Computed values

gas-phase dissociation SiMe2Cl⁺ → SiMe2⁺ + Cl / ωB97M-V//ωB97X-D3(BJ) (remark: not checked against measurements) / D(0 K) 4.87 eV